According to rev-vdW-DF2, a single As-for-Ti substitution 1.0 Å deep in the Si-terminated C49-TiSi$_2$(021) slab (a < c < b, As relaxes to an off-lattice position) (remark: the real surface would probably be partly covered by its own adatoms) has a z(As) − z(top atoms of clean surface) of 0.89 Å, a deviation of the arsenic atom from the regular lattice position of 1.95 Å, a distance between As and the closest Si atom of 2.49 Å, an As Bader charge of -0.36 e and a max. host atom displacement of 0.27 Å.